Simulation summary

With ωB97M-V//ωB97X-D3(BJ), we obtain for the gas-phase dissociative ionization e⁻ + TeH(SiMe3) → Te(SiMe3) + H⁺ + 2 e⁻ (remark: not checked against measurements) a thermochemical threshold energy at 0 K of 16.16 eV. With scalar-relativistic MP2, we obtain for the Y + Pt system (two neutral atoms in free space) (lowest-energy state found, classical scattering from the repulsive branch, as a function of c.m. collision energy) (remark: not checked against measurements) a momentum-transfer cross section (at 100 eV) of 4.93 Å² and a momentum-transfer cross section (at 300 eV) of 3.32 Å². With LAK on r2SCAN geometries, we obtain for an O atom (bonded to 4 In; 3.04 Å from the defect) at an O vacancy holding one H (charge +1; as H on metal; the missing O was bonded to 3 In; nearest metals In at 2.3 Å, In at 2.7 Å, In at 2.8 Å, In at 2.8 Å and In at 3.6 Å) in In2O3 (amorphous) (remark: such values missed their lab check; a learned potential made the glass) a quadrupole coupling C_Q of ¹⁷O of -1.25 MHz. Calculations on *CH2C(CH2)CH2O + *O → *CH2C(CH2)CHO + *OH on Ru(10-11) with harmonic transition-state theory on rev-vdW-DF2 (remark: this method missed its lab check on barriers) yield a log10 of the forward rate constant in s⁻¹ (200 °C, per site at unit coverages) of -2.4, a log10 of the forward rate constant in s⁻¹ (300 °C, per site at unit coverages) of 0.3, a log10 of the forward rate constant in s⁻¹ (400 °C, per site at unit coverages) of 2.2 and a log10 of the backward rate constant in s⁻¹ (300 °C, per site at unit coverages) of -0.4. With HSE06 on r2SCAN geometries, we obtain for an O vacancy holding one H (charge 0; as H on metal; the missing O was bonded to 1 In, 1 Ga and 1 Zn; nearest metals Ga at 1.6 Å, In at 1.8 Å, Ga at 2.6 Å, Ga at 3.5 Å and Ga at 3.6 Å) in amorphous InGaZnO4 (remark: not checked against measurements; a learned potential made the glass; the structure isn't a minimum in HSE06; this form is never the stable one in HSE06) a standard deviation of the whole ESR pattern from In, Ga and H hyperfine splittings of 232.7 mT, a standard deviation of the whole ESR pattern from In, Ga and H hyperfine splittings (without the nucleus that adds most) of 11.7 mT and a participation ratio of the spin (as a share of a cell of about 170 atoms) of 0.043. With r²SCAN, we obtain for Al diffusing by the vacancy mechanism in copper (space group #225) (occupying the Cu lattice site, associated with a missing Cu atom) a Bader charge of Al (at the transition state) of 1.70 e, a magnetic moment of Al (at the transition state) of 0.0 μB, a relaxation volume (at the transition state) of 0.5 Å³ and a shortest Al-Cu distance (at the transition state) of 2.48 Å. With PBEsol ΔSCF on r2SCAN+rVV10 geometries, we obtain for a C atom (bonded to 3 H and N; one of 2 alike) of intact adsorbed HNMe2 on bare NiAl(110) (coverage 1.08 per nm²) (remark: its lab check passed, but had no case like this; the hole is probably overscreened in this small cell) a core-level C 1s binding energy (from the Fermi level, calibrated to one measured line) of 286.00 eV. With ωB97M-V/SMD//B3LYP-D4, we obtain for solution-phase Ge–H scission by HF (germanium model cluster GeH(GeH3)2–H, water as solvent) (1 further explicit water, etchant at 1 mol/L, direct path with no adduct) (remark: this method missed its lab check; ωB97M-V's barriers for Ge and SiGe are far above those from measured etch rates) a Gibbs energy barrier at 25 °C (largest rise from the reactants or any minimum reached first) of 159.8 kJ/mol, a log10 of the Eyring rate per bond in s⁻¹ (25 °C, 1 mol/L of etchant) of -15.2 and a log10 of the second-order Eyring rate constant per bond in L mol⁻¹ s⁻¹ (25 °C, dilute limit) of -15.2. Calculations on the aq. reaction yielding SiH3(NH2) + Si(NH2)(OSiH3)2(OP(O)(OH)2) from Si(NH2)(OSiH3)2(NHSiH3) + H3PO4 (purely implicit solvation in pure water, undissociated molecules at 1 M) with LC-ωPBE-D3(BJ)/SMD//B3LYP-D4 (remark: checked against only a few measurements) yield a Gibbs energy of reaction at 25 °C of -40.3 kJ/mol. With RPBE//r2SCAN+rVV10, we obtain for the reaction Si (adatom) + Ga (top layer) → Si (top layer) + Ga (adatom) (incorporation of an adatom) on GaAs(110) clean surface (in-plane supercell area 1.35 nm²) (remark: not checked against measurements) an incorporation energy (negative if favourable) of -0.96 eV. Calculations on an epitaxial Zr film lattice-matched in plane to the bare ZrN(100) substrate (3 ML) with r2SCAN+rVV10 yield a work function of 4.04 eV, a shortest distance from the first layer to substrate N of 2.30 Å, a magnitude of the top layer's Hirshfeld spin moment per atom of 0.59 μB and a top layer's d-band centre relative to the Fermi level of 1.43 eV. Calculations on a Cl atom (bonded to Ge of the surface) of reacted SiCl4 (split into Cl3Si (on Ge) and Cl (on Ge)) on bare Ge(100), with buckled dimers (p(2×2)) (coverage 0.78 per nm²) with r2SCAN ΔSCF on r2SCAN+rVV10 geometries (remark: not checked against measurements; other products may be lower) yield a core-level Cl 2p3/2 binding-energy shift (relative to Cl bonded to Si in gaseous SiCl4) of -3.64 eV, an initial-state part of the Cl 2p3/2 shift (relative to Cl bonded to Si in gaseous SiCl4) of -1.23 eV and a final-state (screening) part of the Cl 2p3/2 shift (relative to Cl bonded to Si in gaseous SiCl4) of -2.41 eV.